First-principles data

| Formula | Symmetry | System | Theory | Remark | Result | experiment |
|---|---|---|---|---|---|---|
| Sc4S4TeSe | C2/m, #12 | - | r²SCAN+D3(BJ) | - | hole effective mass (harmonic mean over directions) 0.350 m0 | - |
| CaMgMo2N6 | P1, #1 | (010) in-plane biaxial strain of +2% | PBEsol | doubtful: it relaxed to a cell whose proportions differ from the given one's by over 8% | hole effective mass (harmonic mean over directions) 0.980 m0; total energy per atom referenced to zero strain 5.405 meV atom⁻¹; avg. in-plane stress (+ = tension) 3.293 GPa | - |
| In3GaAl6As6Sb4 | C2, #5 | uniaxially strained by -1% along [100] | PBEsol | - | hole effective mass (harmonic mean over directions) 0.121 m0; total energy per atom referenced to zero strain 0.484 meV atom⁻¹; uniaxial normal stress (compression negative) -0.555 GPa | - |
| BeZnTe2 | Pm, #6 | - | optPBE-vdW | - | hole effective mass (harmonic mean over directions) 0.348 m0 | - |
| ordered Ga0.2Al0.8As | I-4m2, #119 | uniaxially strained by +2% along [110] | vdW-DF | - | hole effective mass (harmonic mean over directions) 0.230 m0 | - |
| Ga2Te2S3 | C2/m, #12 | - | PBEsol+D3 | doubtful: it relaxed to a cell whose proportions differ from the given one's by over 8% | hole effective mass (harmonic mean over directions) 0.187 m0 | - |
| Cs2LiScCl6 | Fm-3m, #225 | - | LDA | doubtful | hole effective mass (harmonic mean over directions) 1.436 m0 | - |
| W3S2Se2Te2 | P3m1, #156 | external pressure of 0.5 GPa | r²SCAN+D3(BJ) | - | hole effective mass (harmonic mean over directions) 0.956 m0 | - |
| Pb3Sb2O8 | C2/m, #12 | (001) in-plane biaxial strain of -3% | r²SCAN+rVV10 | - | hole effective mass (harmonic mean over directions) 1.464 m0; total energy per atom referenced to zero strain 6.505 meV atom⁻¹; avg. in-plane stress (+ = tension) -1.843 GPa | - |
| B8N2AsP3Sb2 | C2, #5 | - | SCAN | doubtful | hole effective mass (harmonic mean over directions) 0.461 m0 | - |
| C4H6N2Te2Ge | Pmmn, #59 | - | LDA | doubtful | hole effective mass (harmonic mean over directions) 1.627 m0 | - |
| hexagonal zinc telluride | P6_3mc, #186 | (11-20) plane strained biaxially by +3%, remaining dimensions unchanged | PBEsol | - | hole effective mass (harmonic mean over directions) 0.197 m0; total energy per atom referenced to zero strain 16.16 meV atom⁻¹; avg. in-plane stress (+ = tension) 3.173 GPa | unstrained ZnTe (phase not stated): hole mass 0.6 m_e (300 K, zincblende and wurtzite not distinguished) |
| SiCl2F3I | Cmce, #64 | - | LDA | - | hole effective mass (harmonic mean over directions) 1.381 m0 | - |
| SrB2F8 | P-3m1 | - | r²SCAN+rVV10 | doubtful | hole effective mass (harmonic mean over directions) 5.967 m0 | - |
| Hf4Pt4InGaSb2 | I-4, #82 | - | r2SCAN | - | hole effective mass (harmonic mean over directions) 0.414 m0; median photon energy hν for optical transitions 3.541 eV | - |
| SnPtS4 | Imma, #74 | lattice fixed to that of SnPtSe4 | PBEsol | - | hole effective mass (harmonic mean over directions) 0.865 m0 | - |
| LiAgB2S4 | I-4, #82 | - | vdW-DF-cx | - | hole effective mass (harmonic mean over directions) 1.042 m0 | - |
| C10H8Cl2F2N2Pt | P-1, #2 | external pressure of 0.5 GPa | HSE06+D3(BJ) | doubtful | hole effective mass (harmonic mean over directions) 8.645 m0 | - |
| Ce2HfO6 | P-3m1, #164 | uniaxially strained by -2% along [0001] | LAK | - | hole effective mass (harmonic mean over directions) 1.876 m0; total energy per atom referenced to zero strain 2.943 meV atom⁻¹; uniaxial normal stress (compression negative) -3.419 GPa | - |
| Tl3WO3F3 | R3 | - | r2SCAN | doubtful: it relaxed to a cell whose proportions differ from the given one's by over 8% | hole effective mass (harmonic mean over directions) 2.758 m0 | - |
| C8H18As2O4 | C2/m | at 1 GPa | r²SCAN+D4 | doubtful | hole effective mass (harmonic mean over directions) 3.550 m0 | - |
| YScCu2Te4 | P2/m, #10 | - | mBJ | - | hole effective mass (harmonic mean over directions) 0.390 m0; median photon energy hν for optical transitions 3.296 eV | - |
| PbMn2F6 | P-31m, #162 | - | LMBJ | doubtful | hole effective mass (harmonic mean over directions) 6.258 m0 | - |
| Sc2Ga4AlInO12 | C2, #5 | uniaxially strained by +2% along [100] | GLLB-SC | doubtful: the differences between the cells may be largely numerical noise or rounding | hole effective mass (harmonic mean over directions) 2.724 m0 | - |
| HfVO4 | C2/m, #12 | (001) in-plane biaxial strain of +2.4% | r2SCAN | doubtful | hole effective mass (harmonic mean over directions) 3.479 m0 | - |
| C6H8N2O2 | P2_1/c, #14 | external pressure of 8 GPa | r²SCAN+D3(BJ) | - | hole effective mass (harmonic mean over directions) 1.733 m0 | - |
| AgAlSe2 | Ibam | - | PBEsol | doubtful | hole effective mass (harmonic mean over directions) 0.856 m0 | - |
| GeSi5 | P-3m1 | +2% uniaxial strain along [0001] | GLLB-SC | - | hole effective mass (harmonic mean over directions) 0.205 m0 | - |
| Sc2MoO6 | I-42m, #121 | - | WC | - | hole effective mass (harmonic mean over directions) 1.880 m0; G_VRH 54.67 GPa; Young's modulus (Voigt–Reuss–Hill average) 147.3 GPa; elastic stiffness coefficient c11 200.4 GPa; elastic stiffness coefficient c12 154.6 GPa | - |
| C8H4As2 | P21/c | - | optB88-vdW | - | hole effective mass (harmonic mean over directions) 1.198 m0 | - |
| IrPTe | P2_1/c, #14 | - | LDA | - | hole effective mass (harmonic mean over directions) 0.349 m0 | - |
| Ge3Si7 | Cm | - | PBEsol | - | hole effective mass (harmonic mean over directions) 0.178 m0 | - |